Q: What does WC give for TiNbSi2 (Cmmm) (+1.2% biaxial strain in the (001) plane)?
A: The DOS within ~0.2 eV of EF is 0.519 states/eV per atom.

Q: What does r²SCAN+rVV10 give for Al2B2N3Sb (P-6m2)?
A: The DOS within ~0.2 eV of EF is 0.420 states/eV per atom.

Task: estimate the DFT-LDA result for NbMoSe4 (P-6m2) (+1.5% biaxial strain in the (0001) plane).
Answer: DOS within ~0.2 eV of EF 0.486 states/eV per atom

Task: estimate the DFT (PBE) result for PbZn4Se5 (I4/mmm) (at 1.5 GPa) (remark: doubtful).
Answer: DOS within ~0.2 eV of EF 0.168 states/eV per atom

Task: estimate the DFT (PBEsol) result for Sb (Pm-3m) (remark: doubtful).
Answer: DOS within ~0.2 eV of EF 0.497 states/eV per atom

Task: estimate the DFT (r2SCAN) result for ZrNbN2 (P4/mmm) (-3% uniaxial strain along [110], other dimensions held).
Answer: DOS within ~0.2 eV of EF 0.414 states/eV per atom, strain energy 22.19 meV/atom and uniaxial stress σ (positive in tension) -22.07 GPa

Task: estimate the DFT-LDA result for WTiSSe3 (P3m1).
Answer: DOS within ~0.2 eV of EF 0.233 states/eV per atom

Q: What does revTPSS give for Pt2GeSi (Pmc2_1)?
A: The DOS within ~0.2 eV of EF is 0.230 states/eV per atom.

Task: estimate the LAK result for CoNiCu (I4mm).
Answer: DOS within ~0.2 eV of EF 0.665 states/eV per atom, average electron speed at the Fermi level 3.793 10⁵ m/s, spin polarisation in the vicinity of the Fermi level -60.90 % and largest local spin magnetic moment μ_spin 2.065 μ_B

Task: estimate the DFT (PBE) result for Co2AlPb2 (P-3m1) (+2% biaxial strain in the (0001) plane).
Answer: DOS within ~0.2 eV of EF 0.966 states/eV per atom, strain energy 6.672 meV/atom and mean in-plane stress (negative in compression) 2.708 GPa

Q: What does DFT (PBE) give for FeCo7 (P4/mmm) (+3.38% shear strain between [110] and [001])?
A: The DOS within ~0.2 eV of EF is 1.077 states/eV per atom, the spin polarisation in the vicinity of the Fermi level is -70.62 %, the largest local spin magnetic moment μ_spin is 2.557 μ_B, the strain energy is 4.945 meV/atom and the shear stress σs is 4.232 GPa.

Q: What does DFT (PBE) give for Hf3P2S3 (P-62m) (+1% biaxial strain in the (0001) plane, other dimensions held)?
A: The DOS within ~0.2 eV of EF is 0.141 states/eV per atom and the mean in-plane stress (negative in compression) is 3.263 GPa.

Q: What does DFT-LDA give for Zr5C2N3 (R-3m) (-1.2% biaxial strain in the (0001) plane)?
A: The DOS within ~0.2 eV of EF is 0.252 states/eV per atom.

Q: What does LDA (VWN) give for MnCoPd6 (P4/mmm)?
A: The DOS within ~0.2 eV of EF is 1.313 states/eV per atom, the spin polarisation in the vicinity of the Fermi level is -46.90 % and the largest local spin magnetic moment μ_spin is 3.846 μ_B.

Task: estimate the optB88-vdW result for Sr2RuNbO6 (I4/m) (-4.5% biaxial strain in the (001) plane, other dimensions held).
Answer: DOS within ~0.2 eV of EF 0.330 states/eV per atom, spin polarisation in the vicinity of the Fermi level -72.00 % and largest local spin magnetic moment μ_spin 0.668 μ_B

Task: estimate the PBE+D3(BJ) result for MoTaS4 (P-6m2).
Answer: DOS within ~0.2 eV of EF 0.387 states/eV per atom

Q: What does AM05 give for TaSbSe5 (I4mm)?
A: The DOS within ~0.2 eV of EF is 0.451 states/eV per atom.

Task: estimate the DFT (PBE) result for Ru3Pt (Pmm2).
Answer: DOS within ~0.2 eV of EF 1.151 states/eV per atom and average electron speed at the Fermi level 3.647 10⁵ m/s

Task: estimate the DFT (PBEsol) result for FeCoCu (P3m1).
Answer: DOS within ~0.2 eV of EF 1.059 states/eV per atom, average electron speed at the Fermi level 2.671 10⁵ m/s and largest local spin magnetic moment μ_spin 2.023 μ_B

Task: estimate the optB88-vdW result for BiNbAs2Cl2 (P-6m2).
Answer: DOS within ~0.2 eV of EF 0.590 states/eV per atom

Q: What does DFT (PBE) give for WVSb2 (P-6m2)?
A: The DOS within ~0.2 eV of EF is 0.759 states/eV per atom, the average electron speed at the Fermi level is 2.694 10⁵ m/s, the spin polarisation in the vicinity of the Fermi level is 7.26 % and the largest local spin magnetic moment μ_spin is 0.429 μ_B.

Q: What does DFT (PBE) give for rutile VO2 (P42/mnm)?
A: The DOS within ~0.2 eV of EF is 0.513 states/eV per atom and the spin polarisation in the vicinity of the Fermi level is 96.19 %.

Q: What does DFT (PBE) give for Hg2AsF (R3m)?
A: The DOS within ~0.2 eV of EF is 0.237 states/eV per atom.

Q: What does DFT-LDA give for Re3Mn3Pt2 (P-6m2) (remark: doubtful)?
A: The DOS within ~0.2 eV of EF is 0.408 states/eV per atom.